Calculated properties

Crystal; System; Theory; Remark; Result
the aqueous cleavage of the In-O bond of In(OH)2(H2O)-OIn(OH)2(H2O) (a cluster model of In2O3) by Cl⁻; 3 further explicit waters, etchant at 1 mol/L, a path on which the metal first binds the new group; r2SCAN-D4/SMD//B3LYP-D4; "this method missed its lab check; includes the metal's uptake of water; the metal may hold too few waters; forms with a further bridge, which can be much lower, were left out"; "G(reactant complex) − G(separated reactants) at 25 °C -37.4 kJ/mol; Gibbs free energy of the first transition state (In-Cl bond formation) relative to the separated reactants at 25 °C -26.4 kJ/mol; G_rel of the intermediate after coordination of a new non-water ligand to the metal and before bond cleavage (25 °C, reference: separated reactants) -63.9 kJ/mol; Gibbs free energy of TS2 (In–O bond cleavage) relative to the separated reactants at 25 °C -16.8 kJ/mol; free energy of the product complex with respect to the isolated reactants at 25 °C -24.9 kJ/mol"
aqueous cleavage of the Si-O bond of Si(CH3)3-OSi(OH)3 (a cluster model of a silylated oxide or low-k film) by water (helped by H2PO4⁻); 3 additional explicit water molecules, 1 M etchant, direct pathway without adduct formation; PBE0-D3(BJ)/SMD//B3LYP-D4; this method missed its lab check; "G(reactant complex) − G(separated reactants) at 25 °C -5.5 kJ/mol; activation free energy with respect to the isolated reactants at 25 °C (Si–O scission with new Si–O bond formation and 4 H transfers) 106.4 kJ/mol; free energy of the product complex with respect to the isolated reactants at 25 °C 5.1 kJ/mol"